Compound; System; Method; Remark; Result
SiH₂F* dissociation to SiH₂* + F* on the CoSi₂(110) surface exposing both Co and Si; -; optB88-vdW//rev-vdW-DF2; the same calculation in rev-vdW-DF2 missed its lab check; Ea from the adsorbed reactant 0.76 eV
reaction NO* → N* + O* on Al/Cu-terminated η2-CuAl(001) (axes b < c < a); -; optB88-vdW//rev-vdW-DF2; the same calculation in rev-vdW-DF2 missed its lab check; Ea from the adsorbed reactant 0.13 eV
reaction RuF* → Ru* + F* on Ru/Si-terminated CsCl-type RuSi(110) precovered with 14.4 Ru per nm²; cell cross-section 0.97 nm^2; RPBE//rev-vdW-DF2; "the surface itself rearranges; the program warned about an electronic state"; "Ea from the adsorbed reactant 0.97 eV; ETS − E(separately adsorbed products) 0.77 eV; difference in gas-referenced transition-state energy between the covered and clean surfaces (covered − clean) -1.71 eV"
OH dissociation (OH* → H* + O*) on Al/Rh-terminated RhAl(110) carrying 8.9 preadsorbed O per square nanometre; cell cross-section 1.01 nm^2; optB88-vdW//rev-vdW-DF2; "the same calculation in rev-vdW-DF2 missed its lab check on clean surfaces' barriers; the surface itself rearranges; the barrier may be too high, as the path starts above the reactants' lowest state; the layer rearranges into a higher form than its reference, and a lower one may exist; may include a further rebuilding of the surface"; Ea from the adsorbed reactant 1.33 eV
CC(CF₃)O* → CF₃CO* + C* on Ir(100); -; r²SCAN+rVV10//rev-vdW-DF2; the same calculation in rev-vdW-DF2 missed its lab check; Ea from the adsorbed reactant 0.90 eV
the reaction AlH(N(CH3)3)* → AlH* + N(CH3)3* on Al-terminated Ni2Al3(10-11); -; r²SCAN+rVV10//rev-vdW-DF2; the same calculation in rev-vdW-DF2 missed its lab check; Ea from the adsorbed reactant 0.86 eV
the reaction Rh(acac)(cod)* → Rh(cyclo[CH2CH2CHCHCH2CHCHCH])(acac)* + H* on Rh(111) precovered with 11.4 Al per nm²; 1.57 nm² cell, acac: acetylacetonate, cod: 1,5-cyclooctadiene; rev-vdW-DF2; "this method missed its lab check on clean surfaces' barriers; a bond is so stretched that an adsorbate may be little more than its pieces; the layer has a lower arrangement that the search missed; the search may have missed a lower arrangement of the layer"; Ea from the adsorbed reactant 1.43 eV
dissociation of adsorbed AlClI₃ into AlClI₂* and I* on Al-terminated ZrAl₃(110) (D0₂₃ structure); -; optB88-vdW//rev-vdW-DF2; "the same calculation in rev-vdW-DF2 missed its lab check; an earlier saddle may be higher"; Ea from the adsorbed reactant 0.05 eV
SiHCl₃* → SiCl₃* + H* on NbSi₂(10-12), Si-terminated, 7.8 CH₃ nm⁻² precoverage; cell cross-section 1.53 nm^2; r²SCAN+rVV10//rev-vdW-DF2; "the same calculation in rev-vdW-DF2 missed its lab check on clean surfaces' barriers; the surface itself rearranges; the layer rearranges into a higher form than its reference, and a lower one may exist; may include a further rebuilding of the surface; the saddle is mainly another motion than the bond's breaking"; "Ea from the adsorbed reactant 1.25 eV; transition-state energy referenced to the vapor-phase reactant 0.92 eV"
decomposition of surface-bound N₂O to surface-bound N₂ and O on Mo(110) with 1.7 coadsorbed C₆H₆ per nm²; cell cross-section 1.75 nm^2; RPBE//rev-vdW-DF2; "an adsorbed state may be short-lived; it may split as it lands"; Ea from the adsorbed reactant 0.03 eV
reaction Ru(acac)2(CO)₂* → Ru(acac)2(CO)* + CO* on Ru(0001) precovered with 13.2 Al per nm²; 1.59 nm² cell, acac: acetylacetonate; rev-vdW-DF2; "this method missed its lab check on clean surfaces' barriers; the surface itself rearranges; the barrier may be far too high, as the path may not begin at the reactant's lowest pose; the search may have missed a lower arrangement of the layer"; Ea from the adsorbed reactant 1.56 eV
reaction Ni(iPr-amd)2* → Ni(iPr-amd)* + iPr-amd* on Al/Ni-terminated NiAl(110) precovered with 21.9 Ni per nm²; 1.64 nm² cell, iPr-amd: N,N'-diisopropylacetamidinate; optB88-vdW//rev-vdW-DF2; "the same calculation in rev-vdW-DF2 missed its lab check on clean surfaces' barriers; the barrier may be far too high, as the path may not begin at the reactant's lowest pose; the surface itself rearranges; the program warned about an electronic state"; "Ea from the adsorbed reactant 0.54 eV; transition-state energy referenced to the vapor-phase reactant -4.26 eV"
step cyclo[C(CH₃)(SiI₂)CHCHCHCH]* → (C5H4CH3)* + SiI₂* on Si-terminated HfSi(210) (axes b < c < a); -; rev-vdW-DF2; this method missed its lab check; Ea from the adsorbed reactant 0.92 eV
reaction Mo(PF₃)₆* → Mo(PF₃)₅* + PF₃* on Si-terminated tetragonal MoSi₂(112) precovered with 1.2 N(CH₃)₂ per nm²; cell cross-section 1.65 nm^2; rev-vdW-DF2; this method missed its lab check on clean surfaces' barriers; "Ea from the adsorbed reactant 1.31 eV; transition-state energy referenced to the vapor-phase reactant 0.71 eV; difference in gas-referenced transition-state energy between the covered and clean surfaces (covered − clean) -0.12 eV"
SiHCl₃* → SiCl₃* + H* step on Ni-terminated δ-Ni₂Si (100) (indexed with b < a < c) bearing a precoverage of 22.9 Ni per square nanometre; cell cross-section 1.05 nm^2; r²SCAN+rVV10//rev-vdW-DF2; "the same calculation in rev-vdW-DF2 missed its lab check on clean surfaces' barriers; may include the slab's own magnetism; an adsorbed state may be short-lived; it may split as it lands; the saddle is mainly another motion than the bond's breaking"; Ea from the adsorbed reactant 0.05 eV
dissociation of adsorbed Ta(CH₃O)₄N into adsorbed Ta(CH₃O)₄ and adsorbed N on the N-terminated (10-11) surface of ε-TaN; -; r²SCAN+rVV10//rev-vdW-DF2; "the same calculation in rev-vdW-DF2 missed its lab check; the saddle has no imaginary mode on a rigid slab; the barrier may be too low, as DFT didn't follow the whole path"; Ea from the adsorbed reactant 0.79 eV
the reaction SiH3Cl* → SiH3* + Cl* on Si-terminated PtSi(011) (axes b < a < c) precovered with 6.3 Cl per nm²; 1.58 nm² cell; RPBE//rev-vdW-DF2; "the surface itself rearranges; the reactant is unbound in this method, so this means little"; Ea from the adsorbed reactant 2.77 eV
the reaction SiCl4* → SiCl3* + Cl* on Si-terminated NiSi2(111) precovered with 5.2 Cl per nm²; 1.15 nm² cell; optB88-vdW//rev-vdW-DF2; the same calculation in rev-vdW-DF2 missed its lab check on clean surfaces' barriers; "Ea from the adsorbed reactant 1.33 eV; ETS − E(separately adsorbed products) 1.53 eV; transition-state energy referenced to the vapor-phase reactant 0.62 eV"
the reaction Ru(tmm)(CO)2* → Ru(tmm)(CO)* + CO* on Al/Ru-terminated RuAl(110); tmm: trimethylenemethane; RPBE//rev-vdW-DF2; -; Ea from the adsorbed reactant 0.23 eV
reaction Ni(iPr-amd)2* → Ni(CH3CH(CH3)NC(CH2)NCH(CH3)CH3)(iPr-amd)* + H* on Ni/Si-terminated NiSi(111) precovered with 2.6 H per nm²; 1.54 nm² cell, iPr-amd: N,N'-diisopropylacetamidinate; RPBE//rev-vdW-DF2; "the layer rearranges into a higher form than its reference, and a lower one may exist; the barrier may be far too high, as the path may not begin at the reactant's lowest pose"; Ea from the adsorbed reactant 1.77 eV
*Co(CO)₃(NO) → *Co(CO)₂(NO) + *CO on CoAl(110) (Al/Co-terminated, Co precoverage 17.6 nm⁻²); cell cross-section 0.91 nm^2; rev-vdW-DF2; "this method missed its lab check on clean surfaces' barriers; it may split as it lands; only an estimate, as no saddle converged; further bonds break past the saddle"; Ea from the adsorbed reactant 0.29 eV
TaF* → Ta* + F* on TaSi₂(10-12), Si termination, Cl precoverage 3.9 nm⁻²; cell cross-section 1.53 nm^2; optB88-vdW//rev-vdW-DF2; the same calculation in rev-vdW-DF2 missed its lab check on clean surfaces' barriers; "Ea from the adsorbed reactant 1.34 eV; difference in gas-referenced transition-state energy between the covered and clean surfaces (covered − clean) 0.15 eV"
reaction Ti(N(CH3)2)3(Cp)* → Ti(N(CH3)2)3* + (Cp)* on Si-terminated C54-TiSi2(111) precovered with 3.3 N(CH3)2 per nm²; cell cross-section 1.82 nm^2; r²SCAN+rVV10//rev-vdW-DF2; the same calculation in rev-vdW-DF2 missed its lab check on clean surfaces' barriers; "Ea from the adsorbed reactant 2.44 eV; transition-state energy referenced to the vapor-phase reactant 1.68 eV"
reaction Ti(CH3CH(CH3)O)3(CH3C(CH3)O)* → Ti(CH3CH(CH3)O)3* + CH3C(CH3)O* on Si/Ti-terminated Ti5Si3(0001); -; optB88-vdW//rev-vdW-DF2; "the same calculation in rev-vdW-DF2 missed its lab check; the program warned about an electronic state"; Ea from the adsorbed reactant 0.30 eV